Calculated properties

Task: estimate the r2SCAN+rVV10 result for a free-standing (011) film of 8 cation layers cut from polar orthorhombic (Pca21) HfO2 (polar axis c, with 3 × (O replaced by NH) on each face per 37 Å² cell) (remark: not checked against measurements).
Answer: average bond distance in metal layer 1 counting from the positively polarised surface 2.143 angstrom, average bond distance in metal layer 2 counting from the positively polarised surface 2.155 angstrom, average bond distance in metal layer 3 counting from the positively polarised surface 2.158 angstrom, average bond distance in metal layer 4 counting from the positively polarised surface 2.114 angstrom, average bond distance in metal layer 5 counting from the positively polarised surface 2.119 angstrom and average bond distance in metal layer 6 counting from the positively polarised surface 2.124 angstrom

Task: estimate the PBEsol result for (Ga, F) co-substituted perovskite BaTiO3 (1 Ga on Ti sites and 1 F on O sites per 8 formula units) (lowest arrangement found, stress-free, space group Cm, pseudocubic axes a ≤ b ≤ c) (remark: the same calculation in PBEsol on the r2SCAN+rVV10 structure missed its lab check).
Answer: high-frequency dielectric constant along a 5.93, electronic dielectric constant ε_∞ along b 5.93 and ε_∞ along c 5.39